First-principles data

| compound | space group | system | functional | remark | surface energy per unit area [J m-2] |
|---|---|---|---|---|---|
| spinel-type Li2MoO4(100) slab | - | - | r2SCAN | - | 0.47 |
| Pt5SiSb2 | I4/mcm | (111) surface | r2SCAN | perhaps lowered by a distortion | 0.28 |
| Hf5N6(0001) slab | No. 166 | - | r2SCAN | - | 0.03 |
| LiCu2P2(101) slab | No. 139 | different surface termination | r2SCAN+rVV10 | - | 0.92 |
| Y2MgGa2(001) slab | No. 127 | - | PBE | - | 1.27 |
| RbLaPt4(0001) slab | No. 166 | different surface termination | r2SCAN+rVV10 | - | 0.77 |
| LaRuP(001) slab | No. 129 | - | r2SCAN+rVV10 | - | 0.51 |
| Heusler MgPd2Sb(331) slab | - | - | r2SCAN | - | 0.93 |
| ThIr2Si2(103) slab | No. 139 | - | r2SCAN | - | 1.67 |
| CsAu4InS4(100) slab | No. 137 | - | r2SCAN+rVV10 | - | 0.49 |
| CaCuN(101) slab | No. 131 | - | r2SCAN+rVV10 | - | 1.42 |
| B2 LiPd(310) slab | - | - | r2SCAN | - | 1.21 |